formula, symmetry, case, theory, volume [Å³/atom]
Si3C, #44, -1.5% biaxial strain in the (001) plane, DFT (LDA), 14